Within phonons at Γ and the response to a field (r²SCAN), orthorhombic YGeSbTe$_4$ (No. 62) (temperature: 900, bands: hse06, carriers: holes, doping: 19) is found to have an AMSET input static dielectric constant ε$_0$ of 31.7 and an effective polar phonon energy of 14 meV.

stannite Cu$_2$HgSiTe$_4$ (temperature: 600, bands: hse06, carriers: electrons, doping: 19) was studied in phonons at Γ and the response to a field (r²SCAN+rVV10), where its AMSET input static dielectric constant ε$_0$ equals 16.8 and its effective polar phonon energy equals 12 meV.

AgZn2GaTe4 (I-42m) (temperature: 900, bands: hse06, carriers: electrons, doping: 19) was studied in phonons at Γ and the response to a field (r²SCAN+rVV10), where its AMSET input static dielectric constant ε$_0$ equals 11.1 and its effective polar phonon energy equals 24 meV.

half-Heusler ZrPdPb (temperature: 900, bands: hse06, carriers: holes, doping: 19) was studied in phonons at Γ and the response to a field (r²SCAN), where its AMSET input static dielectric constant ε$_0$ equals 24.8 and its effective polar phonon energy equals 25 meV.

tetragonal Cu$_2$CdSiTe$_4$ (No. 82) (temperature: 600, bands: hse06, carriers: electrons, doping: 19) was studied in phonons at Γ and the response to a field (r²SCAN), where its AMSET input static dielectric constant ε$_0$ equals 13.0 and its effective polar phonon energy equals 20 meV.

AgGaTeS (Pna21) (temperature: 900, bands: hse06, carriers: electrons, doping: 19) was studied in phonons at Γ and the response to a field (r²SCAN), where its AMSET input static dielectric constant ε$_0$ equals 10.6 and its effective polar phonon energy equals 24 meV.

monoclinic Au$_2$SbAsTe$_2$ (No. 14) (temperature: 600, bands: hse06, carriers: electrons, doping: 19) was studied in phonons at Γ and the response to a field (r²SCAN+rVV10), where its AMSET input static dielectric constant ε$_0$ equals 36.7 and its effective polar phonon energy equals 14 meV.

tetragonal Ag$_4$WO$_5$ (No. 82) (temperature: 600, bands: hse06, carriers: holes, doping: 19) was studied in phonons at Γ and the response to a field (r²SCAN+U), where its AMSET input static dielectric constant ε$_0$ equals 7.9 and its effective polar phonon energy equals 22 meV.